DFT results

TaN in #187, sulfur trapped by the tantalum vacancy, S next to 2 N
functional: PBEsol on rescaled r2SCAN geometries
remark: not checked against measurements; the small cell strains the interstitial, raising its energy
binding energy of interstitial S to the vacancy (positive if they attract, without zero-point energy): 4.49 eV
binding energy of interstitial S to the vacancy (positive if they attract, with zero-point energy from r2SCAN): 4.53 eV

Ta2N in #162, sulfur trapped by the nitrogen vacancy, the lowest of the inequivalent N sites, S next to 6 Ta
functional: PBEsol on rescaled r2SCAN geometries
remark: not checked against measurements; the lowest interstitial has a host atom off its site, which may take a high barrier to reach; in the undisturbed crystal it would dissolve less, bind to vacancies more strongly and perhaps move faster
binding energy of interstitial S to the vacancy (positive if they attract, without zero-point energy): 2.53 eV
binding energy of interstitial S to the vacancy (positive if they attract, with zero-point energy from r2SCAN): 2.53 eV